Q: What does DFT (PBEsol) give for Sr$_{4}$AlIn$_{3}$Sn$_{4}$ (P3m1)?
A: The ΔE$_{mix}$ vs. P63/mmc SrInSn and P63/mmc SrAlSn is 5.26 meV per atom.

Task: estimate the DFT (PBE) result for a (001) slab of delta-HfN (thickness t = 6.8 Å).
Answer: specific surface energy 1.45 J m-2

Task: estimate the HSE06@PBE result for a sheet of Hf$_{2}$SSe$_{3}$ (P$\bar{3}$m1) (2 monolayers).
Answer: EA 4.71 eV

Q: What does WC give for Cd on the In site in PdIn (R$\bar{3}$m) (substituted fraction x = 1/16) (remark: doubtful)?
A: The DOS within ~0.4 eV of E$_{F}$ is 0.360 states/eV per atom.

Q: What does DFT (PBE) give for a neutral missing vanadium atom in Cs$_{2}$SrV$_{4}$O$_{12}$ (P4/mmm) (supercell size: 38 atoms)?
A: The total spin moment per cell is 1 Bohr magnetons and the maximum spin magnetic moment on a single atom is 0.555 Bohr magnetons.

Q: What does DFT (PBEsol) give for C on the N site in ScN (I4/mmm) ((001)-oriented, in-plane biaxial strain of -1%, 1 of 16 sites doped) (remark: doubtful)?
A: The DOS within ~0.4 eV of E$_{F}$ is 0.126 states/eV per atom.

Task: estimate the DFT-LDA result for a (11$\bar{2}$0) slab of CdSnSb$_{2}$ (P3m1) (thickness t = 9.2 Å).
Answer: IP 4.81 eV

Q: What does DFT (PBE) give for a (100) slab of TiVO$_{4}$ (I$\bar{4}$m2) (thickness t = 3.8 Å)?
A: The magnetic moment per atom is 0.13 Bohr magnetons per atom.

Q: What does SevenNet-l3i5 (machine-learned potential) give for a (100) slab of Sc$_{2}$InAl$_{2}$N$_{5}$ (C2/m) (thickness t = 4.4 Å)?
A: The specific surface energy is 2.33 J m-2.

Task: estimate the optB86b-vdW result for ZrCuSiAs (P4/nmm).
Answer: calculated E$_{g}$ 0.00 eV

Task: estimate the DFT (PBEsol) result for Sb on the Sn site in Ti$_{2}$CSn MAX phase (+1.6% biaxial strain in the (0001) plane (indexed on the ordered cell), 1 in 8).
Answer: a-axis lattice constant 3.190 Å, unit cell dimension c 13.48 Å, mean dopant–neighbour distance over the 12 closest atoms 3.055 Å and per-atom volume change ΔV/V$_{0}$ -0.254 %

Task: estimate the DFT-LDA result for a (110) slab of CsCl-type NiAl (thickness t = 12.3 Å).
Answer: DOS within ~0.2 eV of E$_{F}$ 0.488 states/eV per atom

Q: What does DFT (PBE) give for a neutral missing W atom (site 1 of 3) in TaW$_{3}$N$_{4}$ (C2) (supercell size: 24 atoms)?
A: The DOS within ~0.4 eV of E$_{F}$ is 0.289 states/eV per atom.

Q: What does DFT (PBE) give for a (11$\bar{2}$0) slab of Zn$_{2}$SSe (R3m) (thickness t = 5.8 Å)?
A: The calculated minimum vertical band gap is 2.244 eV.

Q: What does DFT (PBEsol) give for the (100) surface of Mo2CoS4 (C2/m) (11.3 Å film)?
A: The DOS within ~0.2 eV of E$_{F}$ is 0.608 states/eV per atom.

Task: estimate the HSE06@PBE result for a (11$\bar{2}$0) slab of Li$_{2}$HCl (R$\bar{3}$m) (thickness t = 15.0 Å).
Answer: calculated minimum vertical band gap 4.874 eV